Calculated properties

An O atom (bonded to 3 Ga; to 2 Ga without the defect; 3.96 Å from the defect) at an O vacancy holding one H (charge +1; as H on metal; the missing O was bonded to 3 Ga; nearest metals Ga at 1.8 Å, Ga at 2.0 Å, Ga at 2.1 Å, Ga at 3.1 Å and Ga at 3.6 Å) in amorphous indium gallium oxide with an atomic In:Ga ratio of 1:5 was studied in LAK on r2SCAN geometries (remark: such values missed their lab check; a learned potential made the glass), where its ¹⁷O C_Q equals 5.96 MHz.